When CoLiGe (P4/nmm, tetragonal) is calculated with GGA-PBEsol, the resistivity ρ at 300 K is 19.8 micro-ohm cm.